Crystal & Space group & Case & Method & Remark & Result \\
\hline
gaseous ReOF4 & - & name: tetrafluorooxorhenium & G0W0@ωB97X-D3(BJ)//ωB97X-D3(BJ) & not checked against measurements & binding energy of occupied level 1 counted down from the HOMO, degenerate levels counted once 10.9 eV; binding energy of occupied level 2 counted down from the HOMO, degenerate levels counted once 14.6 eV; binding energy of occupied level 3 counted down from the HOMO, degenerate levels counted once 15.0 eV; binding energy of occupied level 4 counted down from the HOMO, degenerate levels counted once 15.1 eV; binding energy of occupied level 5 counted down from the HOMO, degenerate levels counted once 15.5 eV; binding energy of occupied level 6 counted down from the HOMO, degenerate levels counted once 15.9 eV \\
indium gallium oxide (amorphous, 1 In per 5 Ga) & - & O atom (bonded to 1 In and 2 Ga; 3.05 Å from the defect) at an O vacancy holding one H (charge -1; as H on metal; the missing O was bonded to 1 In and 2 Ga; nearest metals Ga at 1.3 Å, Ga at 2.0 Å, In at 2.2 Å, Ga at 3.5 Å and Ga at 3.6 Å) & HSE06 on r2SCAN geometries & such values missed their lab check; a learned potential made the glass; metals trap two of the electrons, and in HSE06 such forms are almost never as stable as charge +1; the sign means little, as η is near 1 & ¹⁷O C_Q 5.57 MHz \\
rhombohedral LaAlO$_{3}$ & R-3c, #167 & N$_{O}$-N$_{O}$ associate, in its lowest form at each charge & HSE06 & rough, as the host's stress is far from linear; the supercell may bias an open shell's anisotropy; depends on the cell's size; it may have changed its form; not checked against measurements & (+4/+3) charge transition level above the VBM at +1% strain under uniaxial stress along [100], most favorable defect orientation 1.036 eV \\
the aqueous reaction HF + H12Si6 (SMILES [SiH2]1[SiH2][SiH2][SiH2][SiH2][SiH2]1) → SiH2F(SiH2SiH2SiH2SiH2SiH3) & - & undissociated molecules at 1 mol/L in pure water, no explicit solvent & ωB97M-V/C-PCM//B3LYP-D4 & checked against only a few measurements & free-energy change ΔG from reactants to products at 25 °C -70.9 kJ mol⁻¹ \\
gas-phase reaction Pt(CH$_{3}$)$_{2}$(COD) + GeH$_{4}$ → PtH(CH$_{3}$)(COD) + GeH$_{3}$CH$_{3}$ & - & cod: 1,5-cyclooctadiene & ωB97X-D3(BJ) & - & entropy of the singlet transition state for step 2 of 2 relative to the separated reactants at 298 K and 1 bar -167.7 J/(mol K); zero-point correction to the barrier measured from the separated reactants for step 2 of 2 on the singlet pathway 9.4 kJ mol⁻¹ \\
In2O3 (Ia-3) with Bi on 3.12% of the In sites (9.5×10²⁰ cm⁻³) & - & periodic array of neutral dopants, site beside 6 O, at the undoped r2SCAN lattice, site symmetry -3, no spin-orbit coupling & r2SCAN & not checked against measurements; another form is close in energy, and other methods may prefer it; the conduction band edge is ill-defined & change in energy on doping of the lowest level arising from the conduction band edge splitting -0.956 eV; fraction of conduction-band-edge spectral weight in the lowest of the split levels 40 %; dopant-induced shift of the second-lowest CBM sublevel 0.481 eV; spectral weight (split conduction band edge, 2nd-lowest level) 58 % \\
Sb substituting for Ti in amorphous TiN & - & mean over sites & RPBE on r2SCAN geometries & not checked against measurements; a learned potential made the glass; only 1 site gave a value; sites were chosen for an easy hop of the host's atom & binding energy with an adjacent titanium vacancy, positive when binding is favorable 0.76 eV; vacancy-assisted diffusion activation energy measured from the Ti self-diffusion value (difference of migration barriers, less the binding to the vacancy) -1.30 eV \\
4H-SiC & P6$_{3}$mc, #186 & W$_{C}$ center, 4H polytype, hexagonal (h) C site, charge +3, 1 unpaired electron, W relaxed off the site, like an interstitial beside a vacancy & r2SCAN & - & distance of the tungsten atom from its nominal lattice position 1.59 Å \\